Calculated properties

amorphous oxide with a metal composition of In:Ga:Zn = 2:3:1, O atom (bonded to 2 In and 1 Ga; 3.67 Å from the defect) at an O vacancy (charge 0; the missing O was bonded to 2 Ga and 1 Zn; nearest metals Ga at 1.6 Å, Ga at 1.7 Å, Zn at 2.7 Å, Ga at 3.4 Å and Zn at 3.5 Å)
functional: r2SCAN
remark: not checked against measurements; a learned potential made the glass; with the core hole its sign may differ
initial-state O 1s binding-energy shift (relative to its element's mean in the defect-free film): -0.36 eV
initial-state O 1s binding-energy shift (relative to the same atom without the defect): 0.03 eV

amorphous InGaO_x (In/Ga = 1/2), O atom (bonded to 2 In and 1 Ga; 3.25 Å from the defect) at interstitial H (charge -1; as a hydroxyl; nearest metals Ga at 2.5 Å, In at 2.6 Å, Ga at 2.8 Å, In at 2.9 Å and Ga at 2.9 Å)
functional: r2SCAN
remark: not checked against measurements; a learned potential made the glass; metals trap two of the electrons, and in HSE06 such forms are almost never as stable as charge +1; includes a lasting rearrangement of the glass; without the cell's charged background, about 0.2 eV higher per unit of positive charge; with the core hole its sign may differ
initial-state O 1s binding-energy shift (relative to its element's mean in the defect-free film): -0.17 eV
initial-state O 1s binding-energy shift (relative to the same atom without the defect): -0.23 eV

amorphous GaZnO_x (Ga/Zn = 5/1), O atom (bonded to 3 Ga; 2.75 Å from the defect) at an O vacancy holding two H (charge +2; as one H on metal and a hydroxyl; the missing O was bonded to 3 Ga; nearest metals Ga at 1.8 Å, Ga at 2.0 Å, Ga at 2.2 Å, Ga at 3.1 Å and Zn at 3.6 Å)
functional: r2SCAN
remark: not checked against measurements; a learned potential made the glass; without the cell's charged background, about 0.2 eV higher per unit of positive charge; with the core hole its sign may differ
initial-state O 1s binding-energy shift (relative to its element's mean in the defect-free film): 0.10 eV
initial-state O 1s binding-energy shift (relative to the same atom without the defect): 0.27 eV

amorphous Ga-Zn oxide (Ga:Zn = 1:2), O atom (bonded to 1 Ga and 3 Zn; 3.12 Å from the defect) at an O vacancy (charge 0; the missing O was bonded to 4 Zn; nearest metals Zn at 1.4 Å, Zn at 1.4 Å, Zn at 1.7 Å, Zn at 3.1 Å and Zn at 3.4 Å)
functional: r2SCAN
remark: not checked against measurements; a learned potential made the glass; with the core hole its sign may differ
initial-state O 1s binding-energy shift (relative to its element's mean in the defect-free film): 0.32 eV
initial-state O 1s binding-energy shift (relative to the same atom without the defect): -0.12 eV

amorphous Ga2O3, O atom (bonded to 3 Ga; 2.08 Å from the defect) at an O vacancy (charge +2; the missing O was bonded to 3 Ga; nearest metals Ga at 2.4 Å, Ga at 2.7 Å, Ga at 2.8 Å, Ga at 3.0 Å and Ga at 3.0 Å)
functional: r2SCAN
remark: not checked against measurements; a learned potential made the glass; without the cell's charged background, about 0.2 eV higher per unit of positive charge; with the core hole its sign may differ
initial-state O 1s binding-energy shift (relative to its element's mean in the defect-free film): 0.60 eV
initial-state O 1s binding-energy shift (relative to the same atom without the defect): 0.45 eV

amorphous InZnO_x (In/Zn = 2/1), O atom (bonded to 3 In and 1 Zn; 3.63 Å from the defect) at an O vacancy (charge +2; the missing O was bonded to 4 In; nearest metals In at 2.4 Å, In at 2.4 Å, In at 2.7 Å, In at 2.9 Å and Zn at 3.6 Å)
functional: r2SCAN
remark: not checked against measurements; a learned potential made the glass; without the cell's charged background, about 0.2 eV higher per unit of positive charge; with the core hole its sign may differ
initial-state O 1s binding-energy shift (relative to its element's mean in the defect-free film): 0.43 eV
initial-state O 1s binding-energy shift (relative to the same atom without the defect): 0.22 eV

amorphous oxide with a metal composition of In:Ga:Zn = 2:1:2, O atom (bonded to 3 In and 1 Zn; 2.82 Å from the defect) at an O vacancy with one H 2.1 Å away (charge -1; as H on metal; the missing O was bonded to 3 In and 1 Zn; the metals nearest to the vacant site are Zn at 1.7 Å, In at 1.7 Å, In at 2.1 Å, In at 2.6 Å and Zn at 3.6 Å)
functional: r2SCAN
remark: not checked against measurements; a learned potential made the glass; it may ionize in a larger cell; metals trap two of the electrons, and in HSE06 such forms are almost never as stable as charge +1; without the cell's charged background, about 0.2 eV higher per unit of positive charge; with the core hole its sign may differ
initial-state O 1s binding-energy shift (relative to its element's mean in the defect-free film): 0.01 eV
initial-state O 1s binding-energy shift (relative to the same atom without the defect): 0.36 eV

amorphous InGaO_x (In/Ga = 2/1), O atom (bonded to 2 In and 2 Ga; 3.42 Å from the defect) at interstitial H (charge -1; as a hydroxyl; nearest metals In at 2.4 Å, In at 2.5 Å, In at 2.5 Å, In at 2.9 Å and Ga at 3.2 Å)
functional: r2SCAN
remark: not checked against measurements; a learned potential made the glass; it may ionize in a larger cell; metals trap two of the electrons, and in HSE06 such forms are almost never as stable as charge +1; includes a lasting rearrangement of the glass; without the cell's charged background, about 0.2 eV higher per unit of positive charge; with the core hole its sign may differ
initial-state O 1s binding-energy shift (relative to its element's mean in the defect-free film): 0.33 eV
initial-state O 1s binding-energy shift (relative to the same atom without the defect): -0.05 eV

amorphous InZnO_x (In/Zn = 5/1), O atom (bonded to 3 In and 1 Zn; 3.86 Å from the defect) at an O vacancy (charge +2; the missing O was bonded to 3 In; nearest metals In at 1.9 Å, In at 2.0 Å, In at 2.2 Å, In at 3.7 Å and In at 3.9 Å)
functional: r2SCAN
remark: not checked against measurements; a learned potential made the glass; without the cell's charged background, about 0.2 eV higher per unit of positive charge; with the core hole its sign may differ
initial-state O 1s binding-energy shift (relative to its element's mean in the defect-free film): -0.03 eV
initial-state O 1s binding-energy shift (relative to the same atom without the defect): 0.02 eV

amorphous oxide with a metal composition of In:Ga:Zn = 1:2:1, O atom (bonded to 1 In and 2 Ga; 2.72 Å from the defect) at an O vacancy holding one H (charge +1; as H on metal; the missing O was bonded to 2 In, 1 Ga and 1 Zn; nearest metals Zn at 2.0 Å, In at 2.2 Å, In at 2.3 Å, Ga at 2.5 Å and In at 3.3 Å)
functional: r2SCAN
remark: not checked against measurements; a learned potential made the glass; without the cell's charged background, about 0.2 eV higher per unit of positive charge; with the core hole its sign may differ
initial-state O 1s binding-energy shift (relative to its element's mean in the defect-free film): 0.44 eV
initial-state O 1s binding-energy shift (relative to the same atom without the defect): 0.36 eV

amorphous In-Ga oxide (In:Ga = 1:5), O atom (bonded to 2 In and 1 Ga; 2.83 Å from the defect) at interstitial H (charge -1; as H on metal; nearest metals Ga at 1.6 Å, Ga at 1.9 Å, Ga at 2.6 Å, Ga at 2.9 Å and Ga at 3.0 Å)
functional: r2SCAN
remark: not checked against measurements; a learned potential made the glass; usually not the lowest form at this charge; without the cell's charged background, about 0.2 eV higher per unit of positive charge; with the core hole its sign may differ
initial-state O 1s binding-energy shift (relative to its element's mean in the defect-free film): -0.91 eV
initial-state O 1s binding-energy shift (relative to the same atom without the defect): 0.00 eV

amorphous GaZnO_x (Ga/Zn = 1/5), O atom (bonded to 4 Zn; 3.75 Å from the defect) at interstitial H (charge -1; as a hydroxyl; nearest metals Zn at 2.3 Å, Zn at 2.3 Å, Zn at 2.4 Å, Zn at 2.4 Å and Zn at 2.5 Å)
functional: r2SCAN
remark: not checked against measurements; a learned potential made the glass; it may ionize in a larger cell; metals trap two of the electrons, and in HSE06 such forms are almost never as stable as charge +1; includes a lasting rearrangement of the glass; without the cell's charged background, about 0.2 eV higher per unit of positive charge; with the core hole its sign may differ
initial-state O 1s binding-energy shift (relative to its element's mean in the defect-free film): -0.15 eV
initial-state O 1s binding-energy shift (relative to the same atom without the defect): -0.07 eV